Simulation summary

CaPt7Sb2P2 (I4/mmm), Pb substituting for Sb, 1 in 4
functional: r2SCAN
substitution energy E_sub: 0.3 eV

Pd13Ni2 (P-1)
functional: v2-sregTM
average DOS within approximately ±0.4 eV of the Fermi level: 1.321 states/eV per atom
spin polarization ratio near the Fermi energy: -33.42 %
maximum spin magnetic moment on a single atom: 1.112 Bohr magnetons

LaNi3Si2 (P63/mmc), (10-10) surface, 6.8 Å film
functional: r2SCAN
average DOS within approximately ±0.2 eV of the Fermi level: 0.575 states/eV per atom

(010)-oriented ordered Mg0.5Cd0.5S surface (Pmc2_1), 7.0 Å film
functional: HISS
valence band maximum below the vacuum level: 7.4 eV

Sc3RuCoAl2Ga2 (Pm)
functional: MACE-MPA-0 (machine-learned potential)
volume: 17 Å3/atom

Zr2CrZn (P4/mmm), iron replacing chromium, 1 in 8
functional: r2SCAN+rVV10
average DOS within approximately ±0.4 eV of the Fermi level: 0.792 states/eV per atom
spin polarization ratio near the Fermi energy: -25.94 %
net μ_spin per cell: 14.71 Bohr magnetons
maximum spin magnetic moment on a single atom: 2.911 Bohr magnetons

(100)-oriented W2RuNi surface (I4/mmm), 7.6 Å film
functional: MS1
average DOS within approximately ±0.2 eV of the Fermi level: 0.783 states/eV per atom

M-YTaO4 (C2/c), C substituting for O (3-fold site), 12.5% C
functional: PBEsol
remark: doubtful: two programs disagree under PBEsol
maximum spin magnetic moment on a single atom: 0.933 Bohr magnetons

TaSn2PtSe8 (Pm)
functional: LDA
remark: doubtful: it includes the strain energy of another functional's geometry
formation energy: -0.4 eV atom⁻¹

Nb15Ru (Pm-3m), neutral Nb vacancy (site 1 of 4), 32-atom cell
functional: PBEsol
average DOS within approximately ±0.4 eV of the Fermi level: 1.181 states/eV per atom

Y2STeSe (Cm)
functional: evGW0@r2SCAN
calculated Eg: 2.6 eV

Ag8P (I4/mmm), neutral silver vacancy (next to 11 Ag and 1 P), 27-atom cell, Ag-rich
functional: PBEsol
ΔEf: 0.9 eV